DFT results

Compound  Symmetry  System  Method  Unit-cell parameter a [Å]  Lattice parameter c [Å]  Mean dopant–nearest-neighbour distance [Å]  Volume change per atom [%]
beta-NaS  P63/mmc  Br substituting for S, 1 in 16  DFT (PBE)  4.507  10.59  2.912  2.162